Simulation summary

LAK ΔSCF on r2SCAN geometries predicts that the nearest metal to an H on metal at interstitial H (charge -1) in In-Ga-Zn oxide (amorphous, 2:3:1 metal atomic ratio) (remark: not checked against measurements; a learned potential made the glass; some sites aren't minima in HSE06; some sites include a lasting rearrangement of the glass; most sites probably have a lower form) has a 1σ scatter in ΔE_B(In 3d) over 11 sites where the atom is In of 0.37 eV.
LAK ΔSCF on r2SCAN geometries gives a metal with a share of the trapped electrons at an O vacancy holding one H (charge -1; with two electrons trapped on metals) in amorphous InGaZnO4 of low density (4.75 g/cm³) (remark: not checked against measurements; a learned potential made the glass; most sites may ionize in a larger cell; some sites aren't minima in HSE06; some sites include a lasting rearrangement of the glass; most sites are probably less stable than at charge +1) a 1σ scatter in ΔE_B(In 3d) over 30 sites where the atom is In of 0.41 eV.
HSE06 ΔSCF on r2SCAN geometries gives the metal atom (of those within 4 Å) whose 1s level changes most at an O vacancy (charge +2) in amorphous ternary oxide containing indium and zinc in a mole ratio of 2 to 1 (remark: not checked against measurements; a learned potential made the glass; some sites aren't minima in HSE06; some sites include a lasting rearrangement of the glass) a 1σ scatter in ΔE_B(In 3d) over 24 sites where the atom is In of 0.23 eV.
LAK ΔSCF on r2SCAN geometries predicts that the metal atom (of those within 4 Å) whose 1s level changes most at an O vacancy (charge +2) in In-Ga-Zn oxide (amorphous, 5:1:6 metal atomic ratio) (remark: not checked against measurements; a learned potential made the glass; some sites aren't minima in HSE06; some sites include a lasting rearrangement of the glass) has a 1σ scatter in ΔE_B(In 3d) over 14 sites where the atom is In of 0.23 eV.
HSE06 ΔSCF on r2SCAN geometries gives a metal with a share of the trapped electrons at interstitial H (charge -1; with two electrons trapped on metals) in amorphous In-Zn oxide (In:Zn = 1:3) (remark: not checked against measurements; a learned potential made the glass; most sites may ionize in a larger cell; most sites include a lasting rearrangement of the glass; most sites are probably less stable than at charge +1) a 1σ scatter in ΔE_B(In 3d) over 25 sites where the atom is In of 0.25 eV.
HSE06 ΔSCF on r2SCAN geometries gives a metal with a share of the trapped electrons at interstitial H (charge -1; with two electrons trapped on metals) in amorphous In-Ga oxide (In:Ga = 2:1) (remark: not checked against measurements; a learned potential made the glass; some sites may ionize in a larger cell; some sites aren't minima in HSE06; some sites include a lasting rearrangement of the glass; most sites are probably less stable than at charge +1) a 1σ scatter in ΔE_B(In 3d) over 48 sites where the atom is In of 0.30 eV.